First-principles data

Calculations on the reaction C7H18NSi* + H2O → SiMe3(NEt2) + OH* at a full inhibitor layer of (diethylamino)trimethylsilane (bound by SiMe3(NEt2) → SiC7H18N* + ½ H2; 1.9 per nm²) on bare Ru(0001) (1.57 nm² cell) with RPBE//r2SCAN+rVV10 (remark: r2SCAN+rVV10 missed its lab check on layers' densities and losses) yield a TS energy relative to separated reactants of 1.87 eV and a ΔE, separated reactants → adsorbed products of 0.07 eV. With transition-state theory on ωB97M-V//r2SCAN+rVV10, we obtain for the reaction O-H* + Mn(iPr-amd)2 → O-Mn(iPr-amd)* + HiPr-amd (Mn(iPr-amd)2 = bis(N,N'-diisopropylacetamidinato)manganese) on amorphous SiO2 with 4.1 OH per nm² (1.45 nm² cell, gas at 10 Pa) (remark: r2SCAN+rVV10 missed its lab check on sticking probabilities; an upper limit; no saddle was found; one patch of a glass that a learned potential made; the slab has a lower form) a log10 of the reactive uptake coefficient at 250 °C of 0.0. Calculations on H2 adsorbed on amorphous Al2O3 with 7.2 OH per nm², carrying the product of O-H* + Mo(PhEt)2 → O-Mo(PhEt)(PhEt·H)* (2.22 nm² cell, gas at 10 Pa) with transition-state theory on optB88-vdW//r2SCAN+rVV10 (remark: not checked against measurements; one patch of a glass that a learned potential made; the slab has a lower form) yield a log10 θ_mol,eq (fractional, non-reactive) at 250 °C of -7.3. Calculations on the reaction O-H* + Mo(NMe2)4 → O-Mo(NMe2)3* + HNMe2 (Mo(NMe2)4 = tetrakis(dimethylamido)molybdenum) on OH-terminated amorphous HfO2 (6.7 OH nm⁻²) (cell footprint 1.19 nm²) with optB88-vdW//r2SCAN+rVV10 (remark: r2SCAN+rVV10 missed its lab check on barriers; a spin crossing wasn't calculated; its electronic state is in doubt; one patch of a glass that a learned potential made; the path was followed in a higher electronic state) yield a TS energy relative to separated reactants of -1.20 eV.